Computed values

revPBE predicts that a neutral beryllium monovacancy (V_Be) in monoclinic BeHgZn₂Te₄ (space group No. 6) (32-atom cell) has a computed largest spacing between adjacent energy levels near the Fermi level of 1.058 eV and a computed energy of the lowest unoccupied state relative to the highest occupied state of 0.000 eV.

MACE-MPA-0 (machine-learned potential) predicts that a nitrogen dopant on a carbon site (N_C) (site 1 of 2) in monoclinic HfTa₂C₃ (space group No. 12) (1 in 15) has a ΔE_sub of -1.07 eV.

PBEsol gives a neutral germanium-on-silicon antisite (Ge_Si) (site 2 of 2) in tetragonal GeSi₅N₈ (space group No. 82) (28-atom cell) a computed largest spacing between adjacent energy levels near the Fermi level of 3.400 eV and a computed energy of the lowest unoccupied state relative to the highest occupied state of 3.400 eV.

PBE+D3(BJ) gives rhombohedral PtTe (space group No. 166) a density of states within about 0.4 eV of the Fermi energy of 0.464 states/eV per atom.